Computed values

- In4O4TeSe in Cmmm: r2SCAN energy of formation -1.1 eV/atom
- Na4VCr3O8 in C2/m: PBE+U energy of formation -2.3 eV/atom
- Pb2OTe in P-4m2: rev-vdW-DF2 energy of formation -0.2 eV/atom
- ordered GaP0.5Sb0.5 in P3m1: PET-OMAD-S (machine-learned potential) energy of formation -0.2 eV/atom
- CaScGaC2 in P-4m2: SevenNet-0 (machine-learned potential) energy of formation 0.7 eV/atom
- ScFe12B6 in R-3m: PBE energy of formation -0.3 eV/atom
- NaBiSeTe in P3m1: PBEsol energy of formation -0.4 eV/atom
- CsLuHf2O6 in Pmm2: revTPSS (remark: doubtful: it includes the strain energy of another functional's geometry) energy of formation -3.2 eV/atom
- MoVS2Se2 in P-6m2: LDA (remark: doubtful: it includes the strain energy of another functional's geometry) energy of formation -0.9 eV/atom
- In2AlP2As in Cm: LDA energy of formation -0.3 eV/atom
- W2SnMoSe4Te4 in Cm: rev-vdW-DF2 energy of formation -0.2 eV/atom
- alpha-LiBO2: PBEsol energy of formation -2.4 eV/atom; vs experiment: formation enthalpy -1019.2 kJ/mol (298.15 K)
- Mg2CdPbO4 in P4mm: PBEsol (remark: doubtful: it includes the strain energy of another functional's geometry) energy of formation -1.6 eV/atom
- Na2CdSe2O6 in R-3m: PW91 (remark: doubtful: it includes the strain energy of another functional's geometry) energy of formation -1.2 eV/atom
- GaVC2 in Cm: PET-OMAD-S (machine-learned potential) energy of formation 0.4 eV/atom
- AlB2 in P6/mmm: r2SCAN energy of formation 0.0 eV/atom; vs experiment: formation enthalpy -66.94 kJ/mol (298 K)
- Pt4GeSi3 in R3m: r2SCAN (remark: doubtful: it includes the strain energy of another functional's geometry) energy of formation -0.5 eV/atom
- Al3B3N4Sb2 in Amm2: r2SCAN+D3(BJ) (remark: doubtful: it includes the strain energy of another functional's geometry) energy of formation -0.2 eV/atom
- MgLaScO4 in I4mm: MACE-MPA-0 (machine-learned potential) energy of formation -3.1 eV/atom
- AgCuAl2 in P-6m2: RPBE (remark: doubtful: it includes the strain energy of another functional's geometry) energy of formation -0.1 eV/atom
- TiNbMoSi6 in P2: r2SCAN energy of formation -0.5 eV/atom
- B2 LuAu in Pm-3m: PBE energy of formation -0.9 eV/atom
- Fe3Co4Ni5 in Pmmm: MACE-MPA-0 (machine-learned potential) energy of formation 0.0 eV/atom
- CaSc2Si2O8 in P-3c1: MACE-MPA-0 (machine-learned potential) energy of formation -3.3 eV/atom
- NaPAsI in P4mm: PBEsol+SOC (remark: doubtful: it includes the strain energy of another functional's geometry) energy of formation -0.2 eV/atom
- AuLaTe2 in R-3m: PBE energy of formation -0.8 eV/atom
- SnPF in P-6m2: PET-MAD-S 1.6 (machine-learned potential) energy of formation -0.5 eV/atom
- PbSnO3 in P4mm: MS2 energy of formation -1.6 eV/atom
- ordered InP0.25As0.75 in R3m: optB88-vdW (remark: doubtful: it includes the strain energy of another functional's geometry) energy of formation -0.2 eV/atom
- BAlAsSb in P3m1: LDA energy of formation 0.3 eV/atom
- Li4Au2CdSn in R3m: revPBE energy of formation -0.5 eV/atom
- LiBiO3 in R-3: PBEsol energy of formation -1.3 eV/atom